First-principles data

CCO adsorbed on the Ru (10-15) facet
functional: RPBE//rev-vdW-DF2
remark: the same calculation in rev-vdW-DF2 missed its lab check
ΔEf (vs. CH4(g), H2O(g), H2(g)): 3.03 eV

nitrogen substituting for oxygen in amorphous InGaZnO4, host O site (original neighbors: Ga 1.89 Å, Zn 2.02 Å, In 2.18 Å), Fermi level: CBM, references: 1/2 N2, 1/2 O2
functional: DD-PBE0
remark: a learned potential made the glass; not checked against measurements, and a related check on crystals missed; one site in one model
ΔEf (charge +1): 6.28 eV
ΔEf (charge -1): 3.24 eV

RhI adsorbed on the Rh (111) facet
functional: r2SCAN+rVV10//rev-vdW-DF2
remark: the same calculation in rev-vdW-DF2 missed its lab check; the slab's lower magnetic state isn't used
formation energy E_f with respect to solid rhodium and gaseous HI and H2: -0.94 eV

Mo(CO)2(NO) adsorbed on Mo(321)
functional: optB88-vdW//rev-vdW-DF2
remark: the same calculation in rev-vdW-DF2 missed its lab check; some starts fell apart, so it may be short-lived
ΔE_form, energy zero set by solid Mo and CH4, H2O, NH3 and H2 gases: 1.55 eV

Ir(cyclo[CH2CHCHCHCHCH])(MeCp) adsorbed on Ir(111)
functional: RPBE//rev-vdW-DF2
remark: the same calculation in rev-vdW-DF2 missed its lab check
formation energy E_f with respect to solid iridium and gaseous CH4 and H2: 14.73 eV